Calculated properties

LAK on r²SCAN geometries run on 3C polytype of SiC (F-43m) with phosphorus substituting for 3.12% of the carbon at a dopant density of 1.5×10²¹ cm⁻³, periodic dopants in charge state q = 0, undoped lattice parameters from r2SCAN, w/o SOC (remark: not checked against measurements) finished: M_rms·V_cell for dopant scattering of electrons (q = 1.44 Å⁻¹, states 0.00 eV from E_c) = 76 eV Å³
DFT (r2SCAN) run on S-doped GaAs (F-43m, 3.4×10²⁰ cm⁻³, 1.56% of As sites substituted), periodic dopants in charge state q = 0, undoped lattice parameters from r2SCAN, w/o SOC (remark: not checked against measurements) finished: M_rms·V_cell for dopant scattering of electrons (q = 0.96 Å⁻¹, states 0.43 eV from E_c) = 160 eV Å³
HSE06 on r²SCAN geometries run on β-Ga2O3 (C2/m) with La on 4.17% of the Ga sites (1.6×10²¹ cm⁻³), periodic array of neutral dopants, site beside 6 O, at the undoped r2SCAN lattice, site symmetry m, no spin-orbit coupling (remark: not checked against measurements) finished: M_rms·V_cell for dopant scattering of electrons (q = 0.67 Å⁻¹, states 1.21 eV from E_c) = 43 eV Å³
HSE06 on r²SCAN geometries run on 3C polytype of SiC (F-43m) with tellurium substituting for 6.25% of the carbon at a dopant density of 3.0×10²¹ cm⁻³, periodic dopants in charge state q = 0, undoped lattice parameters from r2SCAN, w/o SOC (remark: not checked against measurements) finished: M_rms·V_cell for dopant scattering of electrons (q = 1.44 Å⁻¹, states 0.00 eV from E_c) = 190 eV Å³
LAK on r²SCAN geometries run on GaN (space group P6_3mc) doped with 9.2×10²⁰ cm⁻³ of Sn replacing 2.08% of the Ga atoms, periodic dopants in charge state q = 0, undoped lattice parameters from r2SCAN, w/o SOC (remark: not checked against measurements) finished: M_rms·V_cell for dopant scattering of electrons (q = 0.61 Å⁻¹, states 1.21 eV from E_c) = 160 eV Å³
DFT (r2SCAN) run on 3C polytype of SiC (F-43m) with tellurium substituting for 3.7% of the silicon at a dopant density of 1.8×10²¹ cm⁻³, ordered neutral dopants, r2SCAN lattice parameters of the pristine host, site symmetry -43m, spin-orbit coupling neglected (remark: not checked against measurements; another form is close in energy, and other methods may prefer it) finished: M_rms·V_cell for dopant scattering of electrons (q = 0.96 Å⁻¹, states 0.89 eV from E_c) = 3 eV Å³
HSE06 on r²SCAN geometries run on tin-doped R3m InGaZnO4 with a dopant concentration of 1.4×10²¹ cm⁻³ (11.1% of the gallium sites), Ga and Zn ordered into separate layers, periodic impurities in the neutral charge state, lattice vectors from r2SCAN before doping, SOC off (remark: not checked against measurements) finished: M_rms·V_cell for dopant scattering of electrons (q = 0.73 Å⁻¹, states 1.51 eV from E_c) = 140 eV Å³
LAK on r²SCAN geometries run on Ia-3 In2O3 with 9.5×10²⁰ Sn atoms/cm³ occupying 3.12% of the In positions, neutral dopant in a periodic supercell, site coordinated by 6 O, undoped r2SCAN lattice parameters, site symmetry -3, without SOC (remark: not checked against measurements; another form is close in energy, and other methods may prefer it) finished: M_rms·V_cell for dopant scattering of electrons (q = 0.62 Å⁻¹, states 1.21 eV from E_c) = 46 eV Å³
LAK on r²SCAN geometries run on 4H-SiC (space group P6₃mc) with 0.781% of the C atoms replaced by Ge (3.8×10²⁰ cm⁻³), periodic supercell, dopant charge state q = 0, k site next to 4 Si, undoped r2SCAN cell parameters, site point group 3m, SOC not included (remark: not checked against measurements; another form is close in energy, and other methods may prefer it) finished: M_rms·V_cell for dopant scattering of electrons (q = 1.18 Å⁻¹, states 0.00 eV from E_c) = 21 eV Å³
HSE06 on r²SCAN geometries run on Si (Fd-3m) with Sb on 1.56% of the Si sites (7.7×10²⁰ cm⁻³), periodic array of neutral dopants, at the undoped r2SCAN lattice, no spin-orbit coupling (remark: not checked against measurements) finished: M_rms·V_cell for dopant scattering of electrons (q = 0.58 Å⁻¹, states 0.04 eV from E_c) = 8 eV Å³
DFT (r2SCAN) run on heavily doped β-Ga2O3 (C2/m) in which Zr occupies 2.5% of the Ga positions (N_Zr = 9.5×10²⁰ cm⁻³), periodically repeated neutral dopants, site with 6 O neighbors, r2SCAN lattice constants of the pristine host, no SOC (remark: not checked against measurements) finished: M_rms·V_cell for dopant scattering of electrons (q = 0.67 Å⁻¹, states 1.19 eV from E_c) = 18 eV Å³
HSE06 on r²SCAN geometries run on Ge-doped ZnO (P63mc, 2.78% of Zn sites substituted, 1.2×10²¹ cm⁻³), periodic dopants in charge state q = 0, undoped lattice parameters from r2SCAN, w/o SOC (remark: not checked against measurements) finished: M_rms·V_cell for dopant scattering of electrons (q = 0.60 Å⁻¹, states 1.05 eV from E_c) = 150 eV Å³